First-principles data

rev-vdW-DF2 gives the reaction Si3H8* → SiH3SiH2* + SiH3* on Si-terminated TaSi2(10-12) precovered with 7.9 Br per nm² (1.53 nm² cell) (remark: this method missed its lab check on clean surfaces' barriers; the layer has a lower arrangement that the search missed; the surface itself rearranges; the layer rearranges into a higher form than its reference, and a lower one may exist; may include a further rebuilding of the surface; only an estimate, as no saddle converged; it binds differently on the clean surface; the clean surface's value is doubtful) a difference in gas-referenced transition-state energy between the covered and clean surfaces (covered − clean) of 3.42 eV.
PBEsol on HSE06 geometries predicts that gold at the magnesium position in rock-salt magnesium oxide (charge 0, spin 1/2, about D4h symmetry, nucleus: Mg with 6 O at 2.09 to 2.12 Å, 2.99 Å from the atom with the most spin, mean of 4 alike) has a ²⁵Mg quadrupolar coupling constant C_Q of 1.28 MHz and a net spin within the atom's Voronoi cell of -0.002 electrons.